When an O vacancy near the interface of Al2O3 on As-terminated In0.5Ga0.5As(001) (2.8 Å into the amorphous Al2O3 from interface 1, the upper As-terminated (001) face of In0.5Ga0.5As against Al2O3, at a site bonded to 3 Al) is calculated with HISS (remark: one site in one model; shallow levels aren't counted), the stable charge across the gap of In0.5Ga0.5As is 0.00 e.